Calculated properties

Crystal; Space group; System; Functional; Remark; Result
copper dialuminide; I4/mcm, tetragonal; vacancy-assisted Ge migration, on the Al sublattice, in a pair with one Al vacancy; RPBE on r2SCAN geometries; "not checked against measurements; activation energies built on it missed their lab check"; "E_m along [001] 0.62 eV; upper-bound migration barrier for diffusion in the (110) plane 0.71 eV; upper bound on the barrier to 3D long-range migration, E_m 0.94 eV; highest saddle-point energy for solute jumps, relative to the most stable solute–vacancy pair 0.62 eV"
IrAl; Pm-3m, cubic; point defect Ir(i); PBEsol; the same calculation in r2SCAN missed its lab check on diffusion in compounds; E_m 0.45 eV
MgO; Fm-3m; Cl migration by the vacancy mechanism, path: the lowest for long-range travel, on O's site, paired with a vacancy of O, charge +3; HSE06; "an unconfirmed saddle; not checked against measurements"; E_m 2.11 eV
tantalum metal; Im-3m, cubic; vacancy-assisted diffusion of substitutional Mg on Ta sites, path: the lowest for long-range travel; r²SCAN; -; E_m 0.83 eV
titanium diboride; P6/mmm, hexagonal; Ag(i) migration; RPBE on r2SCAN geometries; not checked against measurements; "activation energy for migration within the (001) plane 1.93 eV; 3D migration barrier 2.55 eV; relative energy of the true interstitial configuration, referenced to the most stable configuration with the atom on a host site 1.47 eV; activation energy for migration as a true interstitial, with no stop on a host atom's site 0.46 eV"
Ni2Al3; P-3m1; Ni-Al divacancy; r²SCAN; "this method missed its lab check on diffusion in compounds; a lower path may exist"; "basal-plane migration energy 1.61 eV; basal-plane diffusion activation energy Q, E_f + E_m, stoichiometric composition at 300 °C 4.74 eV; migration energy in the basal plane, referenced to the lowest-energy metastable state on the migration path 1.18 eV; c-axis migration barrier 1.66 eV; activation energy for diffusion along c (formation + migration), stoichiometric crystal at 300 °C 4.80 eV"
Rh vacancy on CsCl-structured RhAl(210) with Al termination; -; unreconstructed surface, lowest-energy termination; RPBE; the same calculation in r2SCAN missed its lab check on pure metals' adatoms; "E_m (∥ [001]) 1.73 eV; activation energy for diffusion along [001] (formation + migration), stoichiometric crystal at 300 °C 2.59 eV"
diamond cubic elemental silicon; Fd-3m, cubic; O(i) migration, path: the lowest for long-range travel, charge 0; r²SCAN; "a doubtful electronic state; a loosely converged saddle"; E_m 2.53 eV
wurtzite gallium(III) nitride; -; vacancy-assisted diffusion of substitutional Ge on Ga sites, path: the lowest for long-range travel within one plane, charge -2; HSE06; not checked against measurements; E_m 2.77 eV
Cu adatom on the Al-terminated (110) surface of C2/m CuAl; -; lowest-energy termination of the ideal cut, indices refer to the β = 125° cell; RPBE; "the same calculation in r2SCAN missed its lab check on pure metals' adatoms; its lowest form is Cu on Al's site plus Al adatom; a lower path may exist; this ideal face wouldn't be stable in equilibrium"; "migration barrier across [1-10] 0.60 eV; E_a of diffusion ⊥ [1-10], formation energy included, stoichiometric crystal at 300 °C 0.84 eV; migration barrier across [1-10] relative to the lowest metastable state on the path 0.54 eV"
alpha-Al2O3; R-3c; Ru migration by the interstitial mechanism, path: the lowest for long-range travel along one line, charge +2; PBEsol; not checked against measurements; "E_m 4.68 eV; migration volume (positive if pressure raises the barrier) 5.7 Å^3; slope of migration energy vs. tensile biaxial strain in the (001) plane -100 meV/%; minimum strain derivative of the migration barrier over orientations, uniaxial stress along [100] (tensile strain positive) -117 meV/%; (∂E_m/∂ε)_max over orientations, uniaxial stress along [100], tension positive 28 meV/%"
the Al vacancy on Al-terminated L12 Al3Sc(110); -; ideal cut, lowest-energy termination; PBEsol; the same calculation in r2SCAN missed its lab check on pure metals' adatoms; "E_m (∥ [001]) 0.87 eV; activation energy for diffusion along [001] (formation + migration), stoichiometric crystal at 300 °C 1.29 eV; migration barrier across [001] 1.06 eV; E_a of diffusion ⊥ [001], formation energy included, stoichiometric crystal at 300 °C 1.48 eV"